DFT results

When Y5Zn2Ga (I4/mcm) is calculated with r²SCAN, the (ρλ)_max (worst transport axis) is 53.0 ×10⁻¹⁶ Ω m² and the spin polarization P of the electric current is -19 %.
When orthorhombic Mg3Rh2Ga9 (Immm) is calculated with r²SCAN, the imaginary part of the dielectric constant due to interband transitions at 3 eV is 20 and the imaginary part of the dielectric constant due to interband transitions at 5 eV is 8.1.